## CuSe3 (P4/mmm)
PET-OMAD-S (machine-learned potential) results
B_0: 35 GPa

## Ta2NbC3 (Pmc21)
MACE-MPA-0 (machine-learned potential) results
B_0: 275 GPa

## Ga2AlP2Sb (P3m1)
PET-MAD-S 1.6 (machine-learned potential) results
B_0: 67 GPa

## diamond cubic Si (Fd-3m)
modified Tersoff (force field) results
B_0: 99 GPa
measured: bulk modulus = 98.8 GPa (diamond)

## Sr2ScMnO5F (Pmmm)
DFT (PBEsol) results
remark: not the ground state
B_0: 147 GPa

## HfN (Fm-3m), same cell size and shape as TiN
CHGNet 0.3.0 (machine-learned potential) results
B_0: 695 GPa
measured: unstrained HfN (rock salt, Fm-3m): bulk modulus = 306 GPa

## Cd2HgZn3S6 (P3m1)
Stillinger-Weber (force field) results
B_0: 81 GPa

## LuScO3 (R3m)
MACE-MPA-0 (machine-learned potential) results
B_0: 153 GPa